Simulation summary

La$_{2}$YAl$_{3}$O$_{9}$ in Cmmm, +3% biaxial strain parallel to (001); HSE06@PBE; theoretical smallest direct gap: 4.863 eV
BaB$_{6}$ in Pm-3m; GGA-PBE; polycrystalline longitudinal elastic wave velocity v$_{l}$: 8.589 km s⁻¹; transverse elastic wave velocity in the polycrystal: 5.491 km s⁻¹; Debye temperature from elastic wave velocities: 804.9 K [lab value: Debye temperature = 824 K]
ordered ScIn$_{0.5}$Ga$_{0.5}$O$_{3}$ in R3; GGA-PBEsol (remark: without LO-TO splitting); highest phonon wavenumber at q = 0 (without LO–TO splitting): 633 cm^-1
Ti$_{3}$VWC$_{5}$ in R3m; AM05; average volume per atom: 9.7 Å3/atom